HISS predicts that Hf2PtGe [P21/m] (on the lattice of Hf2CoGe) has a calculated energy band gap of 0.0 eV.
sX-LDA predicts that Bi1 Ge1 Sb1 Se4 [Pm, no. 6] (Pm-type order, 56% pairs of dissimilar atoms) has a calculated energy band gap of 0.3 eV.
OFR2 gives Sn3Pb6Si5 [R3m] a calculated energy band gap of 0.0 eV.
mBJ predicts that KRhSe2 [R-3m] has a calculated energy band gap of 1.5 eV.
r2SCAN meta-GGA gives L11 PtCu [R-3m, no. 166] ((10-10)-plane biaxial strain: +1.6%) a calculated energy band gap of 0.0 eV.
Measurements on V2AlC (P63/mmc) find a band gap of 0 eV (MAX phase, a metal, no gap). DFT (PBEsol) predicts that vanadium aluminum carbide MAX phase [P6_3/mmc, no. 194] has a calculated energy band gap of 0.0 eV.
v2-sregTM predicts that Fe1 Ge3 Ir4 Sr2 [P-4m2, no. 115] (keeping the Ca2FeIr4Ge3 lattice) has a calculated energy band gap of 0.0 eV.
revPBE0 gives O6 Pb2 Sr1 Ti1 [F-43m, no. 216] a calculated energy band gap of 4.2 eV.